crystal; space group; functional; cell volume per atom [Å³ per atom]
InGa2AlO6; Cm; r2SCAN; 11.1